Simulation summary

- clean Ta(110) single-crystal surface, ordered monolayer of the carboxylic acid C9H18O2 (R-COOH → RCOO* + ½ H2, R = octyl), grafting density 3.72 molecules/nm², 2 per simulation cell: rev-vdW-DF2 (remark: this kind of calculation missed its lab check; such tilts were far too large; a carboxylate has bent over, and binds through its carbon too) average chain tilt angle with respect to the surface normal 43.5 deg
- pristine α-Al2O3(0001), ordered monolayer of the phosphonic acid C11H25O4P (R-PO(OH)2 → RPO3H* + H*, R = 11-hydroxyundecyl, H* on a surface anion), grafting density 3.41 molecules/nm², 2 per simulation cell: rev-vdW-DF2 (remark: this kind of calculation missed its lab check; such tilts were far too large; protons moved, so the layer isn't quite the equation's product; includes a rearrangement of the surface) average chain tilt angle with respect to the surface normal 53.5 deg
- bare Cu(111), ordered monolayer of the phosphonic acid C8H19O3P (R-PO(OH)2 → RPO3* + H2, R = octyl), 5.21 molecules per nm², 2 per cell: rev-vdW-DF2 (remark: this kind of calculation missed its lab check; such tilts were far too large; includes a rearrangement of the surface) average chain tilt angle with respect to the surface normal 26 deg
- bare W(110), ordered monolayer of the thiol C12H10S (R-SH → RS* + ½ H2, R = biphenyl-4-yl), 4.72 molecules per nm², 2 per cell: rev-vdW-DF2 (remark: this kind of calculation missed its lab check; such tilts were far too large) average chain tilt angle with respect to the surface normal 14.5 deg
- bare wurtzite ZnO(10-10), ordered monolayer of the thiol C10H5F17S (R-SH → RS* + H*, R = 1H,1H,2H,2H-perfluorodecyl, H* on a surface anion), grafting density 2.39 molecules/nm², 2 per simulation cell: rev-vdW-DF2 (remark: this kind of calculation missed its lab check; such tilts were far too large) average chain tilt angle with respect to the surface normal 56 deg
- bare TiN(100), ordered monolayer of the phosphonic acid C4H11O3P (R-PO(OH)2 → RPO3* + H2, R = butyl), 4.48 molecules per nm², 2 per cell: rev-vdW-DF2 (remark: this kind of calculation missed its lab check; such tilts were far too large) average chain tilt angle with respect to the surface normal 41.5 deg
- bare rutile TiO2(110), ordered monolayer of the phosphonic acid C8H19O3P (R-PO(OH)2 → RPO3H* + H*, R = octyl, H* on a surface anion), 5.23 molecules per nm², 2 per cell: rev-vdW-DF2 (remark: this kind of calculation missed its lab check; sensitive to the slab's thickness; such tilts were far too large; not every molecule is bonded to the surface; protons moved, so the layer isn't quite the equation's product) average chain tilt angle with respect to the surface normal 23.5 deg
- (111) face of Si with one Si–H bond per top-layer atom, ordered monolayer of the alkyne C6H10 (Si-H* + R-C≡CH → Si-CH=CHR*, R = butyl), grafting density 3.91 molecules/nm², 2 per simulation cell: rev-vdW-DF2 (remark: this kind of calculation missed its lab check; such tilts were far too large) average chain tilt angle with respect to the surface normal 51 deg
- pristine m-HfO2(-111), ordered monolayer of the amine C6H7N (R-NH2 → RNH2*, R = phenyl), grafting density 4.58 molecules/nm², 2 per simulation cell: rev-vdW-DF2 (remark: this kind of calculation missed its lab check; such tilts were far too large; protons moved, so the layer isn't quite the equation's product) average chain tilt angle with respect to the surface normal 25.5 deg
- clean Ag(111) single-crystal surface, ordered monolayer of the thiol C12H26S (R-SH → RS* + ½ H2, R = dodecyl), grafting density 5.56 molecules/nm², 2 per simulation cell: rev-vdW-DF2 (remark: this kind of calculation missed its lab check; without the metal adatoms that real thiolates bind; such tilts were far too large) average chain tilt angle with respect to the surface normal 16.5 deg
- (0001) plane of low quartz (α-SiO2) with a silanol number of 9.7 OH/nm² (all geminal), ordered monolayer of the aminosilane C14H16F17NSi (O-H* + R-SiMe2(NMe2) → O-SiMe2R* + HNMe2, R = 1H,1H,2H,2H-perfluorodecyl), grafting density 3.25 molecules/nm², 2 per simulation cell: rev-vdW-DF2 (remark: this kind of calculation missed its lab check; such tilts were far too large) average chain tilt angle with respect to the surface normal 3 deg
- bare monoclinic ZrO2(-111), ordered monolayer of the phosphonic acid C11H25O3P (R-PO(OH)2 → RPO3H* + H*, R = undecyl, H* on a surface anion), 4.51 molecules per nm², 2 per cell: rev-vdW-DF2 (remark: this kind of calculation missed its lab check; such tilts were far too large; a proton has passed between the heads, so the equation gives their average form) average chain tilt angle with respect to the surface normal 39.5 deg